DFT results

[HSE06] monoclinic KAsSe2 (space group Cc): computed Eg (direct) = 2.42 eV, bandgap calculated with spin–orbit coupling (SOC) = 2.27 eV
[HSE06] orthorhombic TlCa2Cl5 (space group Cmcm): computed Eg (direct) = 5.78 eV, bandgap calculated with spin–orbit coupling (SOC) = 5.01 eV